Simulation summary

Formula  System  Functional  Remark  Result
β-phase Si3N4(0001) covered by 6.0 OH and 6.0 NH per nm²  reaction O-[C4H12NSi]* + MoO2Cl2 → O-MoOCl2(O[C4H12NSi])* at a full inhibitor layer of bis(dimethylamino)dimethylsilane (bound by SiMe2(NMe2)2 + H* → SiC4H12N* + C2H7N; 2.0 per nm²), less one molecule per cell,, 1.50 nm² cell, gas at 10 Pa  transition-state theory on HSE06-D3(BJ)//r²SCAN+rVV10  not checked against measurements; the product can fall back, so it assumes a further step that takes 1 s; the slab has a lower form; with estimated vibrations  log10 of the net rate per site in s⁻¹, ignoring competing reactions (250 °C) -15.1; log10 of the net rate per site in s⁻¹, ignoring competing reactions (400 °C) -11.8; log10 of the net rate per site in s⁻¹, ignoring competing reactions (550 °C) -10.2
bare ruthenium(0001)  reaction SiH(NMe2)3 → Si(NMe2)3* + H* (SiH(NMe2)3 = tris(dimethylamino)silane), 1.01 nm² cell, gas at 10 Pa  transition-state theory on optB88-vdW//r²SCAN+rVV10  r2SCAN+rVV10 missed its lab check on sticking probabilities; an upper limit; no saddle was found  log10 of the net rate per site in s⁻¹, ignoring competing reactions (150 °C) 4.3; log10 of the net rate per site in s⁻¹, ignoring competing reactions (250 °C) 4.3; log10 of the net rate per site in s⁻¹, ignoring competing reactions (350 °C) 4.2; log10 of the net rate per site in s⁻¹, ignoring competing reactions (450 °C) 4.2
a-SiO2 (4.1 OH/nm²)  reaction [C4H9O3P]H* + HfCl4 → [C4H9O3P]HfCl3* + HCl at a full inhibitor layer of butylphosphonic acid (bound by BuPO3H2 + OH* → PC4H10O3* + H2O; 3.4 per nm²), 1.45 nm² cell, gas at 10 Pa  transition-state theory on optB88-vdW//r²SCAN+rVV10  not checked against measurements; a chelated product may be lower; an unconfirmed saddle; one patch of a glass that a learned potential made; the separated products may be too high; the slab has a lower form; with estimated vibrations  log10 of the net rate per site in s⁻¹, ignoring competing reactions (150 °C) 2.7; log10 of the net rate per site in s⁻¹, ignoring competing reactions (250 °C) 4.1; log10 of the net rate per site in s⁻¹, ignoring competing reactions (350 °C) 4.1
a-Ta2O5 (4.7 OH/nm²)  reaction Ru(C6H6)(chd) → Ru(C6H6)* + chd (Ru(C6H6)(chd) = (benzene)(1,3-cyclohexadiene)ruthenium), 1.27 nm² cell, gas at 10 Pa  transition-state theory on HSE06-D3(BJ)//r²SCAN+rVV10  r2SCAN+rVV10 missed its lab check on sticking probabilities; a lower path may exist; one patch of a glass that a learned potential made; the saddle may be that of another motion; the slab has a lower form; with estimated vibrations  log10 of the net rate per site in s⁻¹, ignoring competing reactions (150 °C) -15.9; log10 of the net rate per site in s⁻¹, ignoring competing reactions (250 °C) -11.4; log10 of the net rate per site in s⁻¹, ignoring competing reactions (350 °C) -9.7; log10 of the net rate per site in s⁻¹, ignoring competing reactions (450 °C) -8.6
bare tungsten(110)  reaction HfCp(NMe2)3 → C11H22HfN3* + H* (by C-H scission; HfCp(NMe2)3 = (cyclopentadienyl)tris(dimethylamido)hafnium) at a full inhibitor layer of butanoic acid (bound by nPrCOOH → C4H7O* + O* + ½ H2; 4.0 per nm²), less one molecule per cell,, 1.48 nm² cell, gas at 10 Pa  transition-state theory on rev-vdW-DF2//r²SCAN+rVV10  not checked against measurements; assumes that the H is carried off; with estimated vibrations  log10 of the net rate per site in s⁻¹, ignoring competing reactions (150 °C) -0.1; log10 of the net rate per site in s⁻¹, ignoring competing reactions (250 °C) -1.4; log10 of the net rate per site in s⁻¹, ignoring competing reactions (350 °C) -2.3
clean TiN (100) facet  reaction [C4H9S]* + Ru(EtCp)(dmpd) → dmpd* + [C4H9S]Ru(EtCp) (Ru(EtCp)(dmpd) = (2,4-dimethylpentadienyl)(ethylcyclopentadienyl)ruthenium) at a full inhibitor layer of butanethiol (bound by BuSH → C4H9S* + ½ H2; 5.6 per nm²), less one molecule per cell,, 1.78 nm² cell, gas at 10 Pa  transition-state theory on rev-vdW-DF2//r²SCAN+rVV10  not checked against measurements; from a constrained structure, not a true saddle; its electronic state is in doubt; the final products' energy is unknown; the reference layer relaxed to a lower form; with estimated vibrations  log10 of the net rate per site in s⁻¹, ignoring competing reactions (150 °C) -68.1; log10 of the net rate per site in s⁻¹, ignoring competing reactions (250 °C) -55.4; log10 of the net rate per site in s⁻¹, ignoring competing reactions (350 °C) -46.7
a-HfO2 (6.7 OH/nm²)  reaction [CH3S]* + HfCp(NMe2)3 → NMe2* + [CH3S]Hf(C5H5)(NMe2)2 (HfCp(NMe2)3 = (cyclopentadienyl)tris(dimethylamido)hafnium) at a full inhibitor layer of methanethiol (bound by MeSH + OH* → CH3S* + H2O; 3.3 per nm²), 1.19 nm² cell, gas at 10 Pa  transition-state theory on HSE06-D3(BJ)//r²SCAN+rVV10  not checked against measurements; from a constrained structure, not a true saddle; one patch of a glass that a learned potential made; the true top may be higher; with estimated vibrations  log10 of the net rate per site in s⁻¹, ignoring competing reactions (150 °C) -2.0; log10 of the net rate per site in s⁻¹, ignoring competing reactions (250 °C) -3.0; log10 of the net rate per site in s⁻¹, ignoring competing reactions (350 °C) -3.7
a-Al2O3 (7.2 OH/nm²)  reaction W(CO)6 → W(CO)5* + CO at a full inhibitor layer of (dimethylamino)trimethylsilane (bound by SiMe3(NMe2) + H* → SiC3H9* + C2H7N; 2.7 per nm²), less one molecule per cell,, 1.11 nm² cell, gas at 10 Pa  transition-state theory on HSE06-D3(BJ)//r²SCAN+rVV10  not checked against measurements; one patch of a glass that a learned potential made; the slab has a lower form; with estimated vibrations  log10 of the net rate per site in s⁻¹, ignoring competing reactions (150 °C) -11.5; log10 of the net rate per site in s⁻¹, ignoring competing reactions (250 °C) -9.6; log10 of the net rate per site in s⁻¹, ignoring competing reactions (350 °C) -8.3
AlN(0001), with NH2 on three in four of the top Al atoms and NH3 on the rest, carrying the product of Mo(CO)6 → Mo(CO)5* + CO  reaction Mo(CO)5* + H2 → Mo(CO)4(H2)* + CO, 1.00 nm² cell, gas at 10 Pa  transition-state theory on rev-vdW-DF2//r²SCAN+rVV10  not checked against measurements; a lower path may exist; the ligand could probably leave far faster unaided; the polar slab has an unscreened field; the saddle may be that of another motion  log10 of the net rate per site in s⁻¹, ignoring competing reactions (150 °C) -9.4; log10 of the net rate per site in s⁻¹, ignoring competing reactions (250 °C) -6.2; log10 of the net rate per site in s⁻¹, ignoring competing reactions (350 °C) -4.0; log10 of the net rate per site in s⁻¹, ignoring competing reactions (450 °C) -2.5
amorphous WO3 with 4.1 OH per nm² (a model of tungsten's native oxide)  reaction H2 → H* + H*, 1.46 nm² cell, gas at 10 Pa  transition-state theory on ωB97M-V//r²SCAN+rVV10  r2SCAN+rVV10 missed its lab check on barriers; one patch of a glass that a learned potential made; the product can fall back, so it assumes a further step that takes 1 s; with estimated vibrations  log10 of the net rate per site in s⁻¹, ignoring competing reactions (150 °C) -20.5; log10 of the net rate per site in s⁻¹, ignoring competing reactions (250 °C) -18.5; log10 of the net rate per site in s⁻¹, ignoring competing reactions (350 °C) -17.2; log10 of the net rate per site in s⁻¹, ignoring competing reactions (450 °C) -16.2
bare cobalt(0001)  reaction HfCl4 → HfCl3* + Cl* at a full inhibitor layer of 3-hexyne (bound by hexyne → C6H9* + ½ H2; 3.4 per nm²), less one molecule per cell,, 1.47 nm² cell, gas at 10 Pa  transition-state theory on optB88-vdW//r²SCAN+rVV10  not checked against measurements; from a constrained structure, not a true saddle; the product can fall back, so it assumes a further step that takes 1 s; the top may be a constrained point on the way into the layer; with estimated vibrations  log10 of the net rate per site in s⁻¹, ignoring competing reactions (150 °C) -4.9; log10 of the net rate per site in s⁻¹, ignoring competing reactions (250 °C) -6.4; log10 of the net rate per site in s⁻¹, ignoring competing reactions (350 °C) -7.3
bare Pt(111)  reaction Ru(tmm)(CO)3 → Ru(tmm)(CO)2* + CO* (Ru(tmm)(CO)3 = tricarbonyl(trimethylenemethane)ruthenium) at a full inhibitor layer of butanethiol (bound by BuSH → C4H9S* + ½ H2; 5.4 per nm²), less one molecule per cell,, 1.67 nm² cell, gas at 10 Pa  transition-state theory on r²SCAN+rVV10  not checked against measurements; a higher saddle may lie on the way; from a constrained structure, not a true saddle; the product can fall back, so it assumes a further step that takes 1 s; with estimated vibrations  log10 of the net rate per site in s⁻¹, ignoring competing reactions (150 °C) -11.4; log10 of the net rate per site in s⁻¹, ignoring competing reactions (250 °C) -11.8; log10 of the net rate per site in s⁻¹, ignoring competing reactions (350 °C) -12.1